r2SCAN with semicore states predicts that an In atom (bonded to 5 O at 2.07 to 2.19 Å) in low-density amorphous structure of InGaZnO4 at 4.75 grams per cubic centimetre (sample 3, generated by quenching, no defect introduced) (remark: such values missed their lab check, which had only other elements; a learned potential made the glass) has a C_Q(¹¹⁵In) of 253 MHz. LDA predicts that wurtzite-structure Al0.75Sc0.25N with 16.7% of its cation sites occupied by Ga ((0001)-oriented film at -3% epitaxial strain, biaxial, one Al28Sc12Ga8N48 special quasirandom structure, uniform switching through the hexagonal layered (h-BN-type) phase) has a spontaneous polarization P_s (half the switched charge along c) of 137.4 μC/cm². RPBE//r2SCAN+rVV10 predicts that the reaction AlHMe2 → AlMe2* + H* (dissociative adsorption) on clean rhodium (111) surface (cell cross-section 0.99 nm² parallel to the surface) (remark: r2SCAN+rVV10 missed its lab check on barriers; a higher saddle may lie on the way; its electronic state is in doubt; other bonds change too; r2SCAN+rVV10's magnetism here may be an artefact; the saddle covers only a later part of the step) has an energy barrier of the reverse step of 0.09 eV. r²SCAN gives a pair made of a La dopant on a Hf site and an O-site vacancy in baddeleyite-type hafnium oxide (charge state +1, at the O site coordinated by 3 Hf at 2.04–2.14 Å) a Bader atomic charge at a single O site (distance to defect centre: 2.3 Å) of -1.29 e, a q_Bader(O) averaged over 2 atoms 2.5 Å from the defect center of -1.31 e, a q_Bader(O) averaged over 2 atoms 2.6 Å from the defect center of -1.33 e, a Bader atomic charge at a single Hf site (distance to defect centre: 2.8 Å) of 2.58 e, a Bader charge of one O atom 3.0 Å from the defect center (lower value of the 2 types at that distance) of -1.38 e and a mean net Bader charge of 2 oxygen atoms located 3.0 Å from the center of the defect (algebraically higher of 2 site types there) of -1.32 e.